A top Co atom (originally bonded to 5 O) carrying 2 Cl (the surface has 2 H on its O atoms) on clean CoO(100) surface (lateral cell area of 1.42 nm²) was studied in r2SCAN+rVV10, where its q_Bader(Co) equals 1.17 e, its total net charge on the ligands (Bader) equals -1.31 e, its Co atom outward displacement equals 1.15 angstrom, its shortest Co-surface bond distance, d_min equals 1.99 angstrom and its number of bonds still linking the Co atom to the surface equals 2.
Within r2SCAN+rVV10, the reaction O-SiMe2(OMe)* + H2O → O-SiMe2(OH)* + MeOH (co-reactant's ligand exchange; following O-H* + SiMe2(OMe)2 → O-SiMe2(OMe)* + MeOH; the grafted Si is bonded to one O of the surface) on (101) surface of α-cristobalite SiO2 with 4.9 Q³ silanols per nm² (periodic cell with a 1.63 nm² cross section) is found to have a d(Si–O) of the new bond in the product of 1.65 angstrom and a d(H–O) of the new bond in the product of 0.98 angstrom.
Within LAK on r2SCAN geometries, an O atom (bonded to 2 In and 2 Ga; to 2 In and 1 Ga without the defect; 2.42 Å from the defect) at an O vacancy with one H 2.0 Å away (charge -1; as H on metal; the missing O was bonded to 3 In; the metals nearest to the vacant site are In at 1.7 Å, In at 1.7 Å, In at 2.2 Å, Ga at 3.6 Å and Ga at 3.6 Å) in amorphous In-Ga-Zn oxide (In:Ga:Zn = 3:1:2) (remark: such values missed their lab check; a learned potential made the glass; metals trap two of the electrons, and in HSE06 such forms are almost never as stable as charge +1; the sign means little, as η is near 1) is found to have a ¹⁷O quadrupole coupling C_Q (eQV_zz/h) of -1.87 MHz.
solid Al2(C6H14NO)2(tBu)4 (C6H14NO has SMILES CC(C)(C)NCC[O-]) (molecular crystal, SG P21/c, 2 f.u./primitive cell, hypothetical packing modeled on the Ga analog) was studied in rev-vdW-DF2, where its ρ_calc equals 1.032 g/cm³ and its unit-cell length along the unique axis equals 17.041 angstrom.
SrTiO3 (perovskite, 8 f.u.) with 1 Bi-for-Sr and 1 Na-for-Sr substitutions (lowest-energy arrangement found, fully relaxed cell, space group Pmm2, pseudocubic a ≤ b ≤ c, monodomain at 0 K, strain held fixed) was studied in DFT-LDA (remark: the same calculation in r2SCAN+rVV10 missed its lab check; functionals disagree over twofold along one direction; functionals give different space groups; the cell is polar, so this may be a frozen ferroelectric's response; omits the quantum motion that keeps real SrTiO3 non-polar), where its minimum principal static relative permittivity equals 66.1, its intermediate principal value of the static permittivity tensor equals 300 and its largest principal static dielectric constant equals 560.
Na on Sn's site next to interstitial H in alpha-SnO (P4/nmm) (charge 0, C1 symmetry, local vibrational mode: the 3rd highest of 3, a bend or wag of H across its bond to O) was studied in RPBE at r2SCAN's lattice, where its harmonic wavenumber equals 744 cm^-1.
the gas-phase dissociative electron attachment e⁻ + V(NHMe)4 → V(NHMe)3⁻ + NHMe was studied in r2SCAN-D4//ωB97X-D3(BJ) (remark: not checked against measurements), where its thermochemical threshold E_th(0 K) equals 2.99 eV.
Within GGA-PBEsol, polar orthorhombic (Pca21) ZrO2 with In on 6.25% of the cation sites and compensating vacancies on 1.56% of the O sites ((001) film at +2% biaxial strain, one quasi-random Zr30In2O63 cell, uniform polarization reversal with oxygen crossing the cation planes, through Pbcm) (remark: not checked against measurements) is found to have a ferroelectric switching barrier of 152.3 meV per formula unit, an energy offset of the reversed-polarization state from the starting state, without dopant migration of 11.4 meV per formula unit and a ferroelectric polarization P_s along c, half of the total reversal 2P_s of 69.4 μC/cm².
Within HSE06 hybrid DFT, interstitial Cl in ferroelectric LiNbO3 (R3c) (remark: a lower state may be missing; the guest may have taken a host atom's site; a further charge may be stable; this method missed its lab check) is found to have a maximum stable charge state of 5 e.
Na on Ta's site in Ta4N5 (I4/m) was studied in r2SCAN meta-GGA, where its Na Bader charge equals 0.82 e, its μ(Na) equals 0 Bohr magnetons, its relaxation volume ΔV_rel equals 1.7 Å3 and its shortest Na-N interatomic distance equals 2.17 angstrom.
Within LAK ΔSCF on r2SCAN geometries, a metal with a share of the trapped electrons at interstitial H (charge -1; with two electrons trapped on metals) in amorphous oxide with a metal composition of In:Ga:Zn = 4:1:1 (remark: not checked against measurements; a learned potential made the glass; without the cell's charged background, about 0.2 eV higher per unit of positive charge; some sites may ionize in a larger cell; some sites aren't minima in HSE06; most sites include a lasting rearrangement of the glass; most sites are probably less stable than at charge +1) is found to have a mean In 3d core-level binding-energy shift over 46 In sites (relative to the In mean in the defect-free film) of -0.30 eV, a minimum In 3d core-level shift (CLS) across 46 In sites, referenced to the mean In binding energy in the defect-free film of -0.92 eV, a XPS binding-energy shift of In 3d from the indium average in the defect-free film (highest value among 46 sites where the probed atom is In) of 0.58 eV, an In 3d core-level shift (CLS) averaged over the 13 sites with 3 O as bonded neighbours and referenced to the mean In binding energy in the defect-free film of -0.09 eV, an In 3d core-level shift (CLS) averaged over the 23 sites with 4 O as bonded neighbours and referenced to the mean In binding energy in the defect-free film of -0.41 eV and an In 3d core-level shift (CLS) averaged over the 9 sites with 5 O as bonded neighbours and referenced to the mean In binding energy in the defect-free film of -0.37 eV.
Within LC-ωPBE-D3(BJ)/SMD//B3LYP-D4, Zr–O bond cleavage by HF in the zirconium silicate cluster model ZrF3-OSi(OH)3 in aqueous solution (3 extra explicit H2O, [etchant] = 1 M, incoming ligand coordinates to the metal first) (remark: this method missed its lab check; includes the metal's uptake of water; the metal may hold too few waters; forms with a further bridge, which can be much lower, were left out) is found to have a relative free energy of the product complex (PC) at 25 °C, with the sum of the isolated reactants set to zero of -83.9 kJ mol⁻¹.
Si-H bond oxidation by HO2⁻ in water, with the SiH2(NH2)-H cluster representing hydrogen-rich nitride or polysilazane (3 additional explicit water molecules, 1 M etchant, stepwise oxidation) was studied in PBE0-D3(BJ)/SMD//B3LYP-D4 (remark: this method missed its lab check; no saddle was found, so a constrained structure stands in for it), where its first transition-state free energy referenced to the reactants at infinite separation (silicon–oxygen bond formation, 25 °C) equals 25.8 kJ mol⁻¹.
gaseous XeF4 (name: xenon tetrafluoride) was studied in binary-encounter-Bethe (BEB) theory on G0W0 levels//ωB97X-D3(BJ) (remark: not checked against measurements), where its total electron impact ionisation cross-section at 15 eV equals 0.139 Å², its total electron impact ionisation cross-section at 20 eV equals 1.43 Å², its total electron impact ionisation cross-section at 30 eV equals 4.21 Å², its total electron impact ionisation cross-section at 50 eV equals 7.22 Å², its total electron impact ionisation cross-section at 70 eV equals 8.45 Å² and its total electron impact ionisation cross-section at 100 eV equals 8.97 Å².
A C atom (bonded to 2 H and 2 C; C-C 1.50 to 1.52 Å) of intact adsorbed Ru(EtCp)2 on clean β-Si3N4(0001) surface (surface coverage 0.67 nm⁻²) was studied in r2SCAN ΔSCF on r2SCAN+rVV10 geometries (remark: not checked against measurements; the surface is metastable, as it has a lower form; partly dissociated, with a bond stretched by over 18%), where its core-level C 1s binding-energy shift (relative to C bonded to 2 H and 2 C in gaseous Ru(EtCp)2) equals 1.10 eV, its initial-state part of the C 1s shift (relative to C bonded to 2 H and 2 C in gaseous Ru(EtCp)2) equals 1.99 eV and its final-state (screening) part of the C 1s shift (relative to C bonded to 2 H and 2 C in gaseous Ru(EtCp)2) equals -0.89 eV.
An O atom (bonded to 2 In and 2 Zn at 1.94 to 2.17 Å) in amorphous indium zinc oxide with an atomic In:Zn ratio of 1:1 (melt-quench model no. 6, without defects) was studied in HSE06 on r2SCAN geometries (remark: such values missed their lab check; a learned potential made the glass), where its ¹⁷O quadrupole coupling C_Q (eQV_zz/h) equals 3.38 MHz.